| Compound | Symmetry | measured | Functional | Calculated bandgap [eV] |
|---|---|---|---|---|
| CaBrF | R-3m | - | r2SCAN+rVV10 | 4.9 |
| CdGa2SiP4 | I-4 | - | DD-r2SCANH with spin-orbit coupling | 1.9 |
| CsHgSbTe3 | Pmn21 | - | r²SCAN | 1.1 |
| monoclinic BaSrPH | P21/c | - | DD-RSH-CAM with spin-orbit coupling | 2.2 |
| t-ZrO2 | - | band gap = 5.8 eV (tetragonal) | G0W0 with spin-orbit coupling | 6.1 |
| orthorhombic CaYB3O7 | Cmm2 | - | r²SCAN | 6.0 |
| monoclinic Sr2BiScO6 | P21/c | - | G0W0 with spin-orbit coupling | 4.3 |
| cubic LiMgP7 | P213 | - | an optimally tuned hybrid | 2.2 |
| tetragonal BeGeP2 | P-4m2 | - | HSE | 1.0 |
| triclinic Bi3RuO7 | P-1 | - | HSE | 1.3 |
| tetragonal MgZnS2 | P-4m2 | - | HSE | 3.6 |
| HgCd2SeS2 | I-4m2 | - | HSE | 1.3 |
| PH2F3 | Imm2 | - | HSE | 8.1 |
| orthorhombic CaTiO3 | Pna21 | CaTiO3 (Pnma): band gap = 3.5 eV (approximate value) | DD-r2SCANH | 4.7 |
| orthorhombic CsRbHfO3 | Pnma | - | HSE | 5.3 |
| monoclinic Ba2InUS6 | P21/c | - | HSE | 2.2 |